Computed values

- N on O's site in amorphous InGaZnO4, at an O site originally bonded to Ga at 1.88 Å, Zn at 2.06 Å, Ga at 2.15 Å, In at 2.18 Å, Fermi level at the conduction band minimum, against ½N2 and ½O2: HSE06 (relaxed in HSE06) (remark: a learned potential made the glass; not checked against measurements, and a related check on crystals missed; one site in one model; may include the glass's own relaxation) charged-state formation energy (q = 0) 4.58 eV, charged-state formation energy (q = -1) 3.54 eV
- CH3C(CH)NCCH2 adsorbed on the (111) facet of CoSi2 with Si as the terminating layer: r2SCAN+rVV10//rev-vdW-DF2 (remark: the same calculation in rev-vdW-DF2 missed its lab check) reaction energy to form it from the gases CH4, NH3 and H2 5.79 eV
- cyclo-C(CH)CCCCHCH adsorbed on Ru(10-15): optB88-vdW//rev-vdW-DF2 (remark: the same calculation in rev-vdW-DF2 missed its lab check) ΔE_f [CH4(g)/H2(g) reference] 7.44 eV
- Mo(N(CH3)2)N adsorbed on Mo/N-terminated β-Mo2N(001): RPBE//rev-vdW-DF2 (remark: the same calculation in rev-vdW-DF2 missed its lab check) formation energy taking Mo(s), CH4(g), NH3(g) and H2(g) as the reference states 2.97 eV